At the rev-vdW-DF2 level, MoI₄* on Al-precovered Mo(110), 14.3 Al nm⁻² (surface cell area 1.12 nm²) shows a shortest Mo–Al bond length between adsorbate and surface of 2.61 Å, a shortest I–Al bond length between adsorbate and surface of 2.93 Å and a maximum Mo–I bond distance in the adsorbate of 2.85 Å.
At the r2SCAN molecular dynamics level, one impact of a neutral 25 eV Kr atom on monolayer of WSe2 (incident along the normal, on a line that passes 0.51 Å from Se at the top and 1.48 Å from W 1.7 Å below the top, slab at 0 K) (remark: one trajectory, not a mean) shows a maximum depth d_max of Kr below the topmost host atom (negative above it) of -1.13 Å, a distance of closest approach between the projectile and any Se atom of 1.80 Å, a distance of closest approach between the projectile and any W atom of 3.07 Å, a maximum recoil energy Er,max of Se slab atoms of 10.92 eV and a maximum recoil energy Er,max of W slab atoms of 6.04 eV.
According to B3LYP-D4/C-PCM, the intermediate in the aqueous oxidation of the Si-Si bond of Si(OH)3-Si(SiH3)2GeH3 (a cluster model of SiGe) by H2O2 (3 further explicit waters, etchant at 1 mol/L, multistep oxidation; at this point: adduct) has a r(Si–Si_leaving) of 2.378 Å.
At the rev-vdW-DF2 level, atomic H coadsorbed with a pre-existing N(CH₃)₂ adlayer (3.6 nm⁻²) on Al-terminated Al₃Ta(110) (surface cell area 1.4 nm²) shows a shortest H–Ta bond length between adsorbate and surface of 1.83 Å and a shortest H–Al bond length between adsorbate and surface of 1.90 Å.
At the DFT (r2SCAN) level, an O atom (bonded to 2 Ga and 1 Zn; to 2 Ga and 2 Zn without the defect; 2.44 Å from the defect) at an O vacancy with one H 3.7 Å away (charge -1; as H on metal; the missing O was bonded to 1 In, 1 Ga and 2 Zn; the metals nearest to the vacant site are Zn at 1.6 Å, In at 2.0 Å, In at 2.2 Å, Zn at 2.3 Å and Ga at 3.0 Å) in amorphous phase of In-Ga-Zn-O with 4:2:3 cation stoichiometry (remark: such values missed their lab check; a learned potential made the glass; it may ionize in a larger cell; metals trap two of the electrons, and in HSE06 such forms are almost never as stable as charge +1) shows a ¹⁷O QCC (C_Q) of 4.77 MHz and an electric-field-gradient (EFG) asymmetry η of 0.43.
According to PBEsol ΔSCF on r2SCAN geometries, the complex formed by a substitutional Ca impurity at the Al site and the Al vacancy in α-aluminum oxide (space group R3̄c, rhombohedral) (charge -2, atom: O with 1 O at 1.49 Å, 2 Al at 1.87 to 1.93 Å and 1 Ca at 2.16 Å, 1.8 Å from the defect) (remark: such values missed their lab check; less sure, as charge may have moved towards the hole) has an O 1s binding energy shift with respect to the pristine bulk of 1.11 eV.
At the r2SCAN molecular dynamics level, one impact of a neutral 25 eV Ar atom on initially bare TiN(100), after 5.6 exchanges per nm² of N for O (0° incidence (along the surface normal), flight line 1.02 Å from O at the top and 1.35 Å from Ti 0.2 Å beneath the top, slab temperature 0 K, depth = distance below the highest host atom, negative if above) (remark: one trajectory, not a mean) shows a ΔE_pot at 1.2 fs of -0.03 eV, a ΔE_pot at 7.1 fs of -0.05 eV, a ΔE_pot at 13 fs of 0.12 eV, a ΔE_pot at 18.9 fs of 1.53 eV, a ΔE_pot at 26.3 fs of 8.10 eV and a ΔE_pot at 31.9 fs of 12.15 eV.
At the LAK on r2SCAN geometries level, an O atom (bonded to 1 In and 2 Zn; 2.88 Å from the defect) at an O vacancy (charge +2; the missing O was bonded to 2 In and 2 Zn; nearest metals Zn at 2.4 Å, In at 2.5 Å, Zn at 2.7 Å, In at 2.8 Å and Zn at 2.9 Å) in amorphous In-Zn oxide (In:Zn = 1:1) (remark: such values missed their lab check; a learned potential made the glass) shows a ¹⁷O QCC (C_Q) of 3.06 MHz.
According to hybrid DFT (HSE06), silicon atom replacing gallium in a free-standing GaTe monolayer (remark: not checked against measurements) has a formation energy when neutral (from diamond-structure Si and solid Ga) of 2.05 eV.
At the RPBE on r2SCAN geometries level, a substitutional Na impurity at the Mo site in molybdenum phosphide (space group P6̄m2, hexagonal) (remark: not checked against measurements) shows a solution energy of Na relative to bulk Na and bulk Mo of 2.63 eV.
According to ωB97M-V/SMD//B3LYP-D4, the transition state in the aqueous oxidation of the Ge-Ge bond of GeH(GeH3)2-GeH3 (a cluster model of germanium) by ClO⁻ (3 further explicit waters, etchant at 1 mol/L, one-step oxidation; at this point: 2 Ge-O bonds form, Ge-Ge breaks and O-Cl breaks) has a Ge–Ge(leaving group) Wiberg bond index of 0.72, a net atomic charge of the germanium centre from intrinsic atomic orbitals of 0.06 e, a charge of the departing Ge atom in the intrinsic atomic orbital basis of 0.45 e and a Ge-O WBO (bond being formed) of 0.20.
According to r2SCAN+rVV10, polar o-HfO₂ with 12.5% of the cations replaced by Cr and 3.12% of the O sites left vacant as compensation (zero stress, single Hf₂₈Cr₄O₆₂ SQS, homogeneous polarization switching via Pbcm, O ions crossing the cation planes) (remark: not checked against measurements; includes an atom's hop to another site) has a polarization reversal barrier of 169.0 meV per formula unit, an energy offset of the reversed-polarization state from the starting state, without dopant migration of 23.4 meV per formula unit and a c-axis spontaneous polarization, half the polarization change on switching of 74.9 μC/cm².